Computed values

Formula; Symmetry; System; Method; Result
In₃Ga₂N₅; R3m; V(In)× (site 1 of 3), supercell of 30 atoms; DFT-r2SCAN; calculated gap between filled and empty levels 0.137 eV
CdSnO₂; Pm; -; MN15-L; "calculated widest gap near the Fermi level 0.336 eV; calculated gap between filled and empty levels 0.336 eV"